{"compound": "triclinic Sr₅Pu₅O₁₈", "space_group": "P1̄", "method": "r2SCAN+U", "electrons per atom (filled shells, Pu 6d)": 1.5, "band centre from the valence band top (filled shells, Pu 6d) [eV]": -3.39, "electrons per atom (filled shells, Pu 5f)": 4.7, "band centre from the valence band top (filled shells, Pu 5f) [eV]": -1.55, "electrons per atom (filled shells, O 2p)": 4.7, "band centre from the valence band top (filled shells, O 2p) [eV]": -2.50}
{"compound": "orthorhombic HfZr₂Rh₂PdAl₃", "space_group": "Amm2", "method": "r2SCAN meta-GGA", "electrons per atom (filled shells, Hf 5d)": 2.9, "band centre from the Fermi level (filled shells, Hf 5d) [eV]": -2.62, "electrons per atom (filled shells, Zr 4d)": 2.9, "band centre from the Fermi level (filled shells, Zr 4d) [eV]": -2.45, "electrons per atom (filled shells, Rh 4d)": 8.3, "band centre from the Fermi level (filled shells, Rh 4d) [eV]": -3.10}
{"compound": "cubic Ca₃BiI₃", "space_group": "Pm3̄m", "method": "r2SCAN+rVV10", "energy above hull [meV/atom]": 10, "cohesive energy [eV/atom]": 3.52, "density [g/cm³]": 4.57, "formation energy with spin-orbit coupling [eV/atom]": -1.564}
{"compound": "CaMn3Cl8", "space_group": "R-3m", "method": "r2SCAN+U+rVV10", "hole mass (in the ab plane) [m_e]": 2.9}
{"compound": "trigonal InRhIrO₆", "space_group": "P3̄1c", "method": "r2SCAN meta-GGA", "log moment slope with log volume": 0.03, "hydrostatic bulk modulus [GPa]": 171}
{"compound": "ZnAs", "space_group": "P-1", "method": "r2SCAN meta-GGA", "nearest neighbours (Zn–As) [Å]": 2.44}
{"compound": "tetragonal ScHf₂Pd₃", "space_group": "P4/mmm", "method": "r2SCAN meta-GGA", "unscreened plasma energy of free electrons [eV]": 5.50, "least unscreened plasma energy over polarisations [eV]": 4.28, "lowest plasmon [eV]": 11.54, "plasmonic quality −ε1/ε2 at 633 nm": 0.92, "sunlight absorbed by an opaque piece [%]": 36, "daylight through a 10 nm film [%]": 54}
{"compound": "tetragonal FeRh₄Ga₃", "space_group": "P4/mmm", "method": "r2SCAN meta-GGA", "mean Bader basin volume (Fe) [Å³]": 10.0, "mean Bader basin volume (Rh) [Å³]": 16.3, "mean Bader basin volume (Ga) [Å³]": 10.8}
{"compound": "orthorhombic HfMn₄B₂", "space_group": "Cmmm", "method": "r2SCAN meta-GGA", "mean Bader charge (Hf) [e]": 1.75, "mean Bader charge (Mn) [e]": 0.13, "mean Bader charge (B) [e]": -1.15}
{"compound": "rhombohedral Zr₃Ni₄", "space_group": "R3̄", "method": "r2SCAN meta-GGA", "permittivity at 633 nm (ε1)": 2.6, "permittivity at 633 nm (ε2)": 21}
{"compound": "LiCdZn2F8", "space_group": "C2/m", "method": "HSE06 hybrid DFT", "calculated band gap [eV]": 0.00}
{"compound": "cubic Nb₆MoSn", "space_group": "Pm3̄", "method": "r2SCAN meta-GGA", "unscreened plasma energy of free electrons [eV]": 3.17, "lowest plasmon [eV]": 20.29, "plasmonic quality −ε1/ε2 at 633 nm": 0.24, "sunlight absorbed by an opaque piece [%]": 33, "daylight through a 10 nm film [%]": 15, "mean interband ε2 from 800 to 2500 nm": 73}
{"compound": "hexagonal Ta₂BS", "space_group": "P6₃/mmc", "method": "r2SCAN meta-GGA", "mean Bader basin volume (Ta) [Å³]": 12.7, "mean Bader basin volume (B) [Å³]": 12.1, "mean Bader basin volume (S) [Å³]": 18.7}
{"compound": "hexagonal LaIr₆Sn₄", "space_group": "P6̄m2", "method": "r2SCAN meta-GGA", "remark": "metallic, and in good metals electrons carry most of the heat", "bulk over shear modulus": 3.15, "longitudinal sound speed [km/s]": 4.33, "transverse sound speed [km/s]": 2.04, "mean sound speed [km/s]": 2.30, "Debye temperature [K]": 258, "minimum lattice thermal conductivity [W/(m K)]": 0.67}
{"compound": "OsOCl4", "space_group": "I4/m", "method": "r2SCAN+rVV10", "nearest neighbours (Os–O) [Å]": 1.83, "nearest neighbours (Os–Cl) [Å]": 2.29}
{"compound": "LuCo6Ge6", "space_group": "P6/mmm", "method": "r2SCAN meta-GGA", "mean Bader charge (Lu) [e]": 1.62, "mean Bader charge (Co) [e]": -0.16, "mean Bader charge (Ge) [e]": -0.11}